Calculated properties

- TlBH4 in F-43m: r2SCAN+rVV10 absolute Raman efficiency of the dominant line in the 1500–3000 cm⁻¹ window 772.6 10⁻⁹ per cm and steradian
- LiAlH4 in P21/c: r2SCAN+rVV10 absolute Raman efficiency of the dominant line in the 1500–3000 cm⁻¹ window 586.5 10⁻⁹ per cm and steradian